Computed values

Experimentally, MgO (Fm-3m) has a mean surface energy of 1.04 J/m² (total surface energy, extrapolated to 0 K, heat of solution). With PET-OMat-S (machine-learned potential), we obtain for a (110)-oriented surface of periclase (MgO) (11.9 Å film) a surface energy per unit area of 2.16 J m-2.
With LAK, we obtain for Br3In [C2/m, no. 12] a theoretical minimum direct band gap of 3.481 eV.
With PBE, we obtain for HfMgO6PbTi [R3m, no. 160] (remark: doubtful) an average distance from Pb to its 3 nearest neighbors of 2.487 Å.
With PBEsol, we obtain for GeN8Si4Zr [Pm, no. 6] a ρ of 3.894 g/cm3, a mean nearest-neighbour distance of 1.771 Å, a length of lattice vector a of 7.866 Å, a b-axis length of 3.020 Å, a cell parameter along the c axis of 7.918 Å and a conventional unit-cell parameter β of 118.3 deg.